When 2 H at a regular Ge–Ge bond near the interface of GeO$_2$ on Ge(001) [model 2] (at a depth of 0.0 Å in the Ge from interface 1) is calculated with HSE (remark: one site in one model; the passivant doesn't stay bonded at the defect; the defect moves or rebonds away from this site; this method missed its lab check), the Fermi-contact term A$_{iso}$ for Ge-73, atom of highest spin density, q = +1 is -300.0 MHz.
When a germanium vacancy (V_Ge) near the interface of SiO$_2$ with (110)-oriented Si$_{0.75}$Ge$_{0.25}$ biaxially strained to match silicon (in the Si$_{0.75}$Ge$_{0.25}$, 4.8 Å away from interface 1, site bonded to 1 germanium and 3 silicon atoms) is calculated with HSE (remark: one site in one model; this method missed its lab check), the Fermi-contact term A$_{iso}$ for Ge-73, atom of highest spin density, q = +1 is -74.4 MHz.